Computed values

Pt<sub>3</sub>S<sub>4</sub>Se<sub>4</sub>Sn in #156 was studied in rev-vdW-DF2, where its D(E) averaged from about 0.4 eV below to about 0.4 eV above E<sub>F</sub> equals 0.197 states/eV per atom.